DFT results

an isolated H2 molecule on unsupported graphene with a V6 pore (one hexagon removed) lined by 6 O atoms in place of C was studied in transition-state theory on r²SCAN+rVV10 (remark: not checked against measurements; rough, by a factor of ten or more; no tunnelling), where its log10 of the rate of crossing the barrier through the sheet in s⁻¹ (per opening, from the gas at 1 bar, 25 °C) equals 6.6, its log10 of the prefactor for crossing the barrier through the sheet in s⁻¹ (per opening, from the gas at 1 bar, 25 °C) equals 7.0, its log10 of the rate of crossing the barrier through the sheet in s⁻¹ (per opening, from the gas at 1 bar, 400 °C) equals 7.5 and its log10 of the prefactor for crossing the barrier through the sheet in s⁻¹ (per opening, from the gas at 1 bar, 400 °C) equals 7.7.
one H2 molecule on free-standing monolayer h-BN with a four-atom hole (one N and its three neighbours) whose 6 rim atoms each carry one H was studied in transition-state theory on r²SCAN+rVV10 (remark: not checked against measurements; rough, by a factor of ten or more; no tunnelling), where its log10 of the rate of crossing the barrier through the sheet in s⁻¹ (per opening, from the gas at 1 bar, 25 °C) equals -0.2, its log10 of the prefactor for crossing the barrier through the sheet in s⁻¹ (per opening, from the gas at 1 bar, 25 °C) equals 6.1, its log10 of the rate of crossing the barrier through the sheet in s⁻¹ (per opening, from the gas at 1 bar, 400 °C) equals 4.2 and its log10 of the prefactor for crossing the barrier through the sheet in s⁻¹ (per opening, from the gas at 1 bar, 400 °C) equals 7.0.